{"formula": "In₅LaMn", "sg": "P4/mmm", "xc": "PBEsol", "DOS within ~0.2 eV of EF [states/eV per atom]": 0.629, "spin polarization near EF [%]": -29.51, "highest spin magnetic moment among all atomic sites [μ_B]": 2.834}
{"formula": "AgCdTi₄", "sg": "Pmmn", "xc": "GAM", "formation enthalpy [eV per atom]": 0.03}
{"formula": "Al₃AsGa₄P₆", "sg": "R3m", "xc": "PBEsol", "conduction-band effective mass [m0]": 0.37}
{"formula": "FePdAl2", "sg": "P4/mmm", "case": "on the lattice of FeNiAl2", "xc": "HSE06", "softest optical mode frequency at q = 0 (negative if unstable) [cm⁻¹]": 181.7}
{"formula": "Co₃Cr₂", "sg": "I4/mmm", "case": "P = 10 GPa", "xc": "PBEsol", "ΔV/V [%]": -3.221}
{"formula": "Fe₅Sc₄Zr", "sg": "P4/mmm", "xc": "PBEsol", "cell volume per atom [Å³ per atom]": 14.8}
{"formula": "La2Ni3ZnSb4", "sg": "P-4m2", "case": "+1% uniaxial strain along [110], other dimensions held", "xc": "OFR2", "remark": "doubtful: the average over energy may be far from the value at the Fermi level itself, and can even change the other way", "DOS within ~0.2 eV of EF [states/eV per atom]": 0.401}
{"formula": "Cu₂InSb", "sg": "P4/mmm", "xc": "LDA", "DOS within ~0.2 eV of EF [states/eV per atom]": 0.434, "average Fermi velocity [10⁵ m/s]": 9.730}
{"formula": "Cu₄P₃S₄", "sg": "P-1", "case": "(001)-plane biaxial strain: -0.8%", "xc": "PBEsol", "cell volume per atom [Å³ per atom]": 17.5}
{"formula": "Co3PdNi4", "sg": "Cm", "xc": "r2SCAN", "DOS within ~0.2 eV of EF [states/eV per atom]": 0.899, "spin polarization near EF [%]": -69.61, "highest spin magnetic moment among all atomic sites [μ_B]": 2.004}
{"formula": "Bi₂O₆Pb", "sg": "P-31m", "case": "at the lattice parameters of CaBi₂O₆", "experiment": "unstrained Bi2O6Pb (PbSb2O6 type, P-31m): band gap = 1.92 eV", "xc": "HSE06", "computed energy gap [eV]": 1.01}
{"formula": "BaAg2MnSe4", "sg": "I222", "case": "on the lattice of BaAg2MnS4", "xc": "r2SCAN", "DOS within ~0.2 eV of EF [states/eV per atom]": 0.345, "spin polarization near EF [%]": 59.60, "highest spin magnetic moment among all atomic sites [μ_B]": 3.616}
{"formula": "SeY", "sg": "Fm-3m", "case": "at the lattice parameters of YPo", "xc": "LDA", "remark": "without LO-TO splitting", "highest Γ-point phonon frequency [cm⁻¹]": 112}
{"formula": "BaCoH₆Na", "sg": "F-43m", "case": "[110]–[001] shear strain: +1.12%", "xc": "r2SCAN", "strain energy Es [meV per atom]": -0.001, "σ_shear [GPa]": 0.132}
{"formula": "C₂H₂BClF₃N", "sg": "P-1", "case": "P = 1.5 GPa", "xc": "LDA", "remark": "doubtful", "hole eff. mass (directional harmonic avg.) [m0]": 4.100}
{"formula": "Cu₂Sn₂U", "sg": "P4/nmm", "xc": "PBEsol", "DOS within ~0.2 eV of EF [states/eV per atom]": 1.897, "spin polarization near EF [%]": 78.73, "highest spin magnetic moment among all atomic sites [μ_B]": 2.379}
{"formula": "Co₂NiPt", "sg": "Amm2", "case": "(100)-plane biaxial strain: -3%", "xc": "PBEsol", "remark": "doubtful", "perpendicular strain ε⊥ along the (100) normal [%]": 2.209}
{"formula": "CNTa₂", "sg": "I4₁/amd", "xc": "MACE-MPA-0 (machine-learned potential)", "cell volume per atom [Å³ per atom]": 11.2}
{"formula": "VCo6Ge", "sg": "P4/mmm", "case": "-0.5% biaxial strain in the (001) plane", "xc": "PBEsol", "magnetic moment [Bohr magnetons per atom]": 0.57}
{"formula": "Bi₂CuNaO₂Se₂", "sg": "P-4m2", "xc": "AM05", "conduction-band effective mass [m0]": 0.13}
{"formula": "GaLi₃N₂", "sg": "Ia-3", "case": "(110)-plane biaxial strain: -3%", "xc": "PBEsol", "static relative permittivity": 10.7}
{"formula": "C₂Ge₂TaTi₃", "sg": "Pmm2", "xc": "LAK", "reflectance at 589 nm [%]": 46.82, "optical constant n at 589 nm": 3.495, "absorption index k at 589 nm": 2.467, "optical constant n at 193 nm": 1.627, "absorption index k at 193 nm": 2.412}
{"formula": "okayamalite (B₂Ca₂O₇Si)", "case": "under uniaxial strain of +2% in the [100] direction", "xc": "r2SCAN", "conduction-band effective mass [m0]": 0.56}
{"formula": "Co₂Fe₂Pd₃", "sg": "R3m", "case": "(0001)-plane biaxial strain: +0.8%", "xc": "MACE-MPA-0 (machine-learned potential)", "strain energy Es [meV per atom]": 1.445, "average in-plane stress (tensile positive) [GPa]": 2.110}